First-principles data

1. monoclinic C7H8S (#4), at 4 GPa: SCC-DFTB+LJ (tight binding) (remark: doubtful) average electron effective mass 4.53 mₑ
2. Mg4Ge3Se5Te2 (R3m), -3% biaxial strain in the (0001) plane: PBEsol average electron effective mass 0.23 mₑ
3. Ge2H8NO2P (P21/c): r²SCAN+D3(BJ)-ATM average electron effective mass 1.25 mₑ
4. trigonal KNiO6I (#149), +2.4% uniaxial strain along [0001], other dimensions held: r2SCAN (remark: doubtful) average electron effective mass 4.12 mₑ
5. trigonal Sr3ZrTi2O9 (#164), on the lattice of Ba3ZrTi2O9: AM05 average electron effective mass 0.59 mₑ
6. rhombohedral CaSnC2O6 (#148), +1.5% biaxial strain in the (0001) plane: MGGAC (remark: doubtful) average electron effective mass 1.22 mₑ
7. cubic Li2MoO4 (#227): LDA average electron effective mass 2.19 mₑ
8. tetragonal Li2PbNb2O7 (#139): WC average electron effective mass 0.42 mₑ
9. Mg2Pb3S3Se2 (Imm2), +1% biaxial strain in the (001) plane: PBEsol average electron effective mass 0.24 mₑ
10. rhombohedral Cd5Mg2Te7 (#160), -2.4% uniaxial strain along [0001], other dimensions held: PBEsol average electron effective mass 0.09 mₑ
11. trigonal Sn3Br4I2 (#164), +1% biaxial strain in the (0001) plane: rev-vdW-DF2 average electron effective mass 0.51 mₑ
12. C8H8N18O8 (P-1), -1% biaxial strain in the (001) plane: rVV10 (remark: doubtful) average electron effective mass 6.85 mₑ
13. CH4N2Se (P-421m): LDA average electron effective mass 1.73 mₑ
14. rhombohedral BiAlO3 (#161): r²SCAN+rVV10 average electron effective mass 0.37 mₑ
15. orthorhombic BaBF5 (#31), +0.5% biaxial strain in the (001) plane: PBEsol average electron effective mass 0.57 mₑ
16. CaGa2Se2Te2 (Cccm), +3.6% biaxial strain in the (001) plane: r2SCAN average electron effective mass 0.37 mₑ